Simulation summary

Calculations on V_Na (q = 0) (8-fold site) in monoclinic Na3AlF6 (sodium aluminum fluoride) (P2_1/c, #14) (40-site supercell) with DFT (PBEsol) yield a total spin magnetic moment of the cell of 1 μB and a maximum spin magnetic moment on a single atom of 0.092 μB.
With DFT-LDA, we obtain for Sn substituting for Bi in BiSF (Pnma) (1 in 8) (remark: doubtful: the moment doesn't fit the electron count, so bands are partly filled on this k-mesh) a total spin magnetic moment of the cell of 0.828 μB and a maximum spin magnetic moment on a single atom of 0.301 μB.
With WC, we obtain for Zn_Bi in mullite-type Bi2Al4O9 (1-in-4 replacement) a total spin magnetic moment of the cell of 0.975 μB and a maximum spin magnetic moment on a single atom of 0.169 μB.
Calculations on Re_Zn in zinc-blende ZnTe (1-in-16 replacement) with r2SCAN+rVV10 yield a total spin magnetic moment of the cell of 1 μB and a maximum spin magnetic moment on a single atom of 0.595 μB.
With DFT (PBEsol), we obtain for Te_Cl (site 1 of 3) in orthorhombic CsAlCl4 (cesium aluminum chloride) (Pnma, #62) (1-in-32 replacement) a total spin magnetic moment of the cell of 1 μB and a maximum spin magnetic moment on a single atom of 0.425 μB.
Calculations on Fe_In in delafossite silver indium oxide (25% Fe substitution) with DFT (PBEsol) yield a total spin magnetic moment of the cell of 5 μB and a maximum spin magnetic moment on a single atom of 3.976 μB.
With DFT (PBEsol), we obtain for Pb_Tl (site 1 of 2) in hexagonal KTl (P6_3/mmc, #194) (1-in-16 replacement) (remark: doubtful: the moment doesn't fit the electron count, so bands are partly filled on this k-mesh) a total spin magnetic moment of the cell of 0.575 μB and a maximum spin magnetic moment on a single atom of 0.044 μB.
With vdW-DF-cx, we obtain for F_O in rhombohedral Sr3CaIrO6 (R-3c, #167) (1-in-24 replacement) a total spin magnetic moment of the cell of 2.982 μB and a maximum spin magnetic moment on a single atom of 0.520 μB.
Calculations on Pd substituting for B in Mg3BN3 (P63/mmc) (1 in 8) with mBEEF yield a total spin magnetic moment of the cell of 1 μB and a maximum spin magnetic moment on a single atom of 0.627 μB.
With DFT (PBEsol), we obtain for Gd_In in zinc-blende indium(III) antimonide (6.25% Gd substitution) (remark: doubtful) a total spin magnetic moment of the cell of 7.225 μB and a maximum spin magnetic moment on a single atom of 7.013 μB.
With DFT (PBEsol), we obtain for Cu_Zn in tetragonal CdZnI4 (P-4m2, #115) (1-in-4 replacement) (remark: doubtful) a total spin magnetic moment of the cell of 0.333 μB and a maximum spin magnetic moment on a single atom of 0.117 μB.
With r2SCAN meta-GGA, we obtain for Fe_Nb (site 2 of 2) in orthorhombic NbIr (Pmma, #51) (1-in-12 replacement) (remark: doubtful) a total spin magnetic moment of the cell of 2.088 μB.
With r2SCAN meta-GGA, we obtain for F_i (q = 0) in rhombohedral Ba2La2CoTe2O12 (R-3, #148) (38-site supercell) a total spin magnetic moment of the cell of 7 μB and a maximum spin magnetic moment on a single atom of 2.944 μB.
Calculations on In_Pt (site 3 of 3) in trigonal VPt3Se5Te3 (P3m1, #156) (1-in-9 replacement) with HSE12 yield a total spin magnetic moment of the cell of 4.133 μB and a maximum spin magnetic moment on a single atom of 1.963 μB.
With DFT-LDA, we obtain for W substituting for Mg in Mg2C (Fm-3m) (1 in 32) (remark: doubtful: the moment doesn't fit the electron count, so bands are partly filled on this k-mesh) a total spin magnetic moment of the cell of 0.963 μB and a maximum spin magnetic moment on a single atom of 0.499 μB.
With r2SCAN+rVV10, we obtain for As_Te (site 2 of 2) in hexagonal WMo2Se2Te4 (P-6m2, #187) (1-in-16 replacement) a total spin magnetic moment of the cell of 1 μB and a maximum spin magnetic moment on a single atom of 0.171 μB.
With r2SCAN+D3(BJ), we obtain for Cr_Re (next to 3 Re, 1 S, 3 Se and 2 Te) in triclinic Re2SSe2Te (P-1, #2) (1-in-12 replacement) a total spin magnetic moment of the cell of 1 μB and a maximum spin magnetic moment on a single atom of 2.007 μB.
With DFT (PBEsol), we obtain for Si_P in monoclinic K3CaHP2O8 (C2/m, #12) (1-in-8 replacement) a total spin magnetic moment of the cell of 0.965 μB and a maximum spin magnetic moment on a single atom of 0.173 μB.
With r2SCAN+rVV10, we obtain for Ga_Ti in n = 2 Ruddlesden–Popper Sr3Ti2O7 (1-in-8 replacement) (remark: doubtful: the moment doesn't fit the electron count, so bands are partly filled on this k-mesh) a total spin magnetic moment of the cell of 0.778 μB and a maximum spin magnetic moment on a single atom of 0.105 μB.
Calculations on Br_O (site 2 of 4) in orthorhombic SrTa2O6 (strontium metatantalate) (Pnma, #62) (1-in-24 replacement) with DFT (PBEsol) (remark: doubtful: the moment doesn't fit the electron count, so bands are partly filled on this k-mesh) yield a total spin magnetic moment of the cell of 0.664 μB and a maximum spin magnetic moment on a single atom of 0.096 μB.
With N12, we obtain for Pb_Cu in monoclinic NaCuMnSe2 (Cm, #8) (1-in-6 replacement) a total spin magnetic moment of the cell of 1 μB and a maximum spin magnetic moment on a single atom of 4.005 μB.
Calculations on Br_O in antiperovskite Ba3SnO (1-in-8 replacement) with DFT (PBEsol) (remark: doubtful) yield a total spin magnetic moment of the cell of 0.351 μB and a maximum spin magnetic moment on a single atom of 0.007 μB.
With PBEsol+D3(BJ), we obtain for V_Br (q = 0) in orthorhombic NaCaClBr2 (Cmcm, #63) (30-site supercell) a total spin magnetic moment of the cell of 1 μB and a maximum spin magnetic moment on a single atom of 0.064 μB.
Calculations on V_N (q = 0) (site 1 of 4) in monoclinic Zn3GaAlN4 (Cc, #9) (36-site supercell) with DFT-LDA (remark: doubtful) yield a total spin magnetic moment of the cell of 0.220 μB and a maximum spin magnetic moment on a single atom of 0.038 μB.